We ran DFT-PBEsol on orthorhombic CrTiHfSi2 (Cmmm) (remark: doubtful: the cell and its end members may not have kept one structure) and found that its excess enthalpy over a mechanical mixture of P4/mbm Hf2CrSi2 and P4/mbm Ti2CrSi2 is 10.90 meV per atom.

We ran DFT-HSE06 on orthorhombic Cr2Ti3HfSi4 (Amm2) (remark: doubtful: the cell and its end members may not have kept one structure) and found that its excess enthalpy over a mechanical mixture of P4/mbm Hf2CrSi2 and P4/mbm Ti2CrSi2 is 13.90 meV per atom.